Calculated properties

| formula | space group | case | method | result |
|---|---|---|---|---|
| HgLi2SiSe3Te | P1, #1 | ordering with P1 symmetry, 50% of pairs unlike | PBEsol | mean atomic volume 25 Å³/atom |
| V-Ir-Ga compound VIr3Ga2 | P4/mmm, #123 | at p = 5 GPa | PBEsol | mean atomic volume 13 Å³/atom |
| Ag-In-La-Bi compound AgIn2LaBi2 | P-3m1, #164 | fixed AgLi2LaBi2 cell | HSE06 | electronic DOS in a window of about ±0.2 eV centered on the Fermi energy 0.454 states/eV per atom |
| WSbS5 | C2/c, #15 | - | PBEsol | E_f -0.2 eV/atom |